| Compound | Symmetry | System | experiment | Functional | Result |
|---|---|---|---|---|---|
| hcp nickel | P63/mmc, No. 194 | - | a = 2.495, c = 4.088 Å (α, hcp, 298 K); Ni (fcc, Fm-3m): density = 8.9 g/cm³ (298 K) | PBEsol | ρ_calc 9.378 g cm⁻³; nearest-neighbor distance averaged over all atoms 2.443 angstrom; a 2.443 angstrom; unit-cell parameter c 4.020 angstrom; minimum distance from Ni to any other atom 2.443 angstrom |
| monoclinic Pt2GeSi | P21, No. 4 | - | - | PBE | ρ_calc 12.08 g cm⁻³; nearest-neighbor distance averaged over all atoms 2.460 angstrom; a 4.900 angstrom; b lattice parameter 4.649 angstrom; unit-cell parameter c 6.012 angstrom; lattice angle β of the conventional cell 99.80 ° |
| AuLaTe2 | R-3m | - | - | PBE | ρ_calc 7.925 g cm⁻³; nearest-neighbor distance averaged over all atoms 3.119 angstrom; a 4.654 angstrom; unit-cell parameter c 19.81 angstrom; mean distance between the gold site and the 6 closest atoms 3.082 angstrom |
| rhombohedral iron platinum | R-3m, No. 166 | - | FePt (tetraferroplatinum, P4/mmm): density = 15.07 g/cm³ | PBE | ρ_calc 14.79 g cm⁻³; nearest-neighbor distance averaged over all atoms 2.697 angstrom; a 2.726 angstrom; unit-cell parameter c 13.14 angstrom; mean distance between the iron site and the 12 closest atoms 2.711 angstrom |
| tetragonal MgPb2Hg3S6 | P4/mmm, No. 123 | - | - | PBE | ρ_calc 7.379 g cm⁻³; nearest-neighbor distance averaged over all atoms 2.711 angstrom; a 4.053 angstrom; unit-cell parameter c 16.89 angstrom; mean distance between the mercury site and the 6 closest atoms 2.850 angstrom |
| tetragonal GaAlSb2 | P-4m2, No. 115 | - | - | PBEsol | ρ_calc 4.876 g cm⁻³; nearest-neighbor distance averaged over all atoms 2.658 angstrom; a 4.349 angstrom; unit-cell parameter c 12.25 angstrom; mean distance between the antimony site and the 4 closest atoms 2.660 angstrom |
| tetragonal ScNO4 | I41/amd, No. 141 | - | - | PBEsol | ρ_calc 3.587 g cm⁻³; nearest-neighbor distance averaged over all atoms 1.501 angstrom; a 6.525 angstrom; unit-cell parameter c 5.347 angstrom; mean distance between the nitrogen site and the 4 closest atoms 1.378 angstrom |
| Ta2O5 | Pmmn | - | Ta2O5 (phase not stated): density = 8.2 g/cm³ (printed as specific gravity) | PBEsol | ρ_calc 7.584 g cm⁻³; nearest-neighbor distance averaged over all atoms 1.931 angstrom; a 3.845 angstrom; b lattice parameter 13.02 angstrom; mean distance between the tantalum site and the 5 closest atoms 1.950 angstrom |
| cubic PbHF | F-43m, No. 216 | - | - | PBEsol | ρ_calc 7.755 g cm⁻³; nearest-neighbor distance averaged over all atoms 2.509 angstrom; a 5.795 angstrom; mean distance between the lead site and the 8 closest atoms 2.509 angstrom |
| tetragonal B5P2As2Sb | I-4m2, No. 119 | - | - | PBEsol | ρ_calc 4.749 g cm⁻³; nearest-neighbor distance averaged over all atoms 2.042 angstrom; a 3.367 angstrom; unit-cell parameter c 23.91 angstrom; mean distance between the boron site and the 4 closest atoms 2.067 angstrom |
| HfV2Si3C6 | P31m | - | - | PBE | ρ_calc 5.161 g cm⁻³; nearest-neighbor distance averaged over all atoms 1.934 angstrom; a 5.529 angstrom; unit-cell parameter c 5.306 angstrom; mean distance between the vanadium site and the 4 closest atoms 1.944 angstrom |
| trigonal zinc germanium nitride | P3m1, No. 156 | - | - | PBEsol | ρ_calc 5.992 g cm⁻³; nearest-neighbor distance averaged over all atoms 1.874 angstrom; a 3.170 angstrom; unit-cell parameter c 5.287 angstrom; minimum distance from Zn to any other atom 1.961 angstrom |
| Rb2YCuCl6 | Fm-3m | - | - | PBEsol | ρ_calc 3.388 g cm⁻³; nearest-neighbor distance averaged over all atoms 2.716 angstrom; a 10.17 angstrom; mean distance between the yttrium site and the 6 closest atoms 2.603 angstrom |
| monoclinic Ir2Pd2GeSi3 | Pm, No. 6 | - | - | PBEsol | ρ_calc 10.60 g cm⁻³; nearest-neighbor distance averaged over all atoms 2.422 angstrom; a 5.461 angstrom; b lattice parameter 3.542 angstrom; unit-cell parameter c 6.108 angstrom; lattice angle β of the conventional cell 90.59 ° |
| tetragonal Zr5C2N3 | I4/mmm, No. 139 | - | - | PBEsol | ρ_calc 7.109 g cm⁻³; nearest-neighbor distance averaged over all atoms 2.277 angstrom; a 3.254 angstrom; unit-cell parameter c 23.04 angstrom; mean distance between the zirconium site and the 6 closest atoms 2.302 angstrom |
| tetragonal W6CoPt | P4/mmm, No. 123 | - | - | PBEsol | ρ_calc 18.96 g cm⁻³; nearest-neighbor distance averaged over all atoms 2.725 angstrom; a 3.923 angstrom; unit-cell parameter c 7.722 angstrom; mean distance between the cobalt site and the 12 closest atoms 2.730 angstrom |
| Nb2S5 | I4/mmm | - | - | LDA | ρ_calc 2.476 g cm⁻³; nearest-neighbor distance averaged over all atoms 2.302 angstrom; a 6.393 angstrom; unit-cell parameter c 11.36 angstrom; mean distance between the sulfur site and the 2 closest atoms 2.319 angstrom |
| tetragonal magnesium | I4/mmm, No. 139 | - | Mg (P63/mmc): density = 1.738 g/cm³ (near STP) | PBEsol | ρ_calc 1.803 g cm⁻³; nearest-neighbor distance averaged over all atoms 3.081 angstrom; mean distance between the magnesium site and the 8 closest atoms 3.081 angstrom |
| trigonal RuNi2Si6 | P-3m1, No. 164 | - | - | PBE | ρ_calc 5.080 g cm⁻³; nearest-neighbor distance averaged over all atoms 2.375 angstrom; a 3.895 angstrom; unit-cell parameter c 9.628 angstrom; mean distance between the ruthenium site and the 8 closest atoms 2.430 angstrom |
| cubic Pb2ZrSnO6 | Fm-3m, No. 225 | - | - | PBE | ρ_calc 8.355 g cm⁻³; nearest-neighbor distance averaged over all atoms 2.241 angstrom; a 8.304 angstrom; mean distance between the zirconium site and the 6 closest atoms 2.088 angstrom |
| LiZnN | P21/c | - | LiZnN (antifluorite type, F-43m): density = 4.61 g/cm³ | PBEsol | ρ_calc 4.325 g cm⁻³; nearest-neighbor distance averaged over all atoms 1.950 angstrom; a 4.701 angstrom; b lattice parameter 5.155 angstrom; unit-cell parameter c 7.069 angstrom; lattice angle β of the conventional cell 129.3 ° |
| cubic PtNiSi | F-43m, No. 216 | -1.5% isotropic strain within the (110) plane | - | PBEsol | ρ_calc 11.53 g cm⁻³; nearest-neighbor distance averaged over all atoms 2.341 angstrom; minimum distance from Si to its nearest neighbors 2.336 angstrom; largest Si–ligand distance in the first coordination shell 2.390 angstrom; strain along the (110) plane normal 1.850 % |
| hexagonal Co6IrNi | P-6m2, No. 187 | - | - | r2SCAN | ρ_calc 11.16 g cm⁻³; nearest-neighbor distance averaged over all atoms 2.470 angstrom; a 5.062 angstrom; unit-cell parameter c 4.052 angstrom; mean distance between the iridium site and the 12 closest atoms 2.532 angstrom |
| trigonal GaB2Al3Sb6 | P31m, No. 157 | - | - | PBEsol | ρ_calc 4.993 g cm⁻³; nearest-neighbor distance averaged over all atoms 2.438 angstrom; a 7.100 angstrom; unit-cell parameter c 6.877 angstrom; d_avg (Sb site to first-shell neighbours) 2.431 angstrom |
| AlTaNbMo3 | Cmm2 | - | - | LDA | ρ_calc 10.41 g cm⁻³; nearest-neighbor distance averaged over all atoms 2.691 angstrom; a 3.209 angstrom; b lattice parameter 4.461 angstrom; unit-cell parameter c 13.12 angstrom; mean distance between the aluminum site and the 14 closest atoms 2.869 angstrom |
| SiC | Pmm2 | - | SiC (α (6H), P63mc): density = 3.2 g/cm³ | r2SCAN | ρ_calc 3.124 g cm⁻³; nearest-neighbor distance averaged over all atoms 1.823 angstrom; a 2.918 angstrom; b lattice parameter 6.710 angstrom; unit-cell parameter c 4.354 angstrom; mean distance between the carbon site and the 4 closest atoms 1.792 angstrom |
| orthorhombic Hf3Zr4Pb | Pmm2, No. 25 | - | - | PBE | ρ_calc 9.916 g cm⁻³; nearest-neighbor distance averaged over all atoms 3.139 angstrom; a 3.234 angstrom; b lattice parameter 10.27 angstrom; unit-cell parameter c 5.586 angstrom; mean distance between the lead site and the 12 closest atoms 3.222 angstrom |
| elpasolite K2NaFeF6 | - | - | a = 8.323 Å (elpasolite, X-ray diffraction) | PBE | ρ_calc 2.971 g cm⁻³; nearest-neighbor distance averaged over all atoms 2.200 angstrom; a 8.462 angstrom; mean distance between the potassium site and the 12 closest atoms 2.996 angstrom |
| monoclinic W3Mo | C2/m, No. 12 | Immm-ordered | - | PBEsol | ρ_calc 17.23 g cm⁻³; nearest-neighbor distance averaged over all atoms 2.725 angstrom |
| orthorhombic GeZr2O6 | Immm, No. 71 | - | - | PBE | ρ_calc 6.088 g cm⁻³; nearest-neighbor distance averaged over all atoms 2.140 angstrom; a 3.554 angstrom; b lattice parameter 5.043 angstrom; unit-cell parameter c 10.69 angstrom; mean distance between the germanium site and the 8 closest atoms 2.130 angstrom |
| cubic K2AgGaF6 | Fm-3m, No. 225 | - | - | PBEsol | ρ_calc 3.986 g cm⁻³; a 8.509 angstrom |
| trigonal Nb4Se5Te3 | P3m1, No. 156 | - | - | PBE+D3(BJ) | ρ_calc 6.995 g cm⁻³; nearest-neighbor distance averaged over all atoms 2.639 angstrom; a 3.496 angstrom; unit-cell parameter c 25.78 angstrom; mean distance between the niobium site and the 6 closest atoms 2.665 angstrom |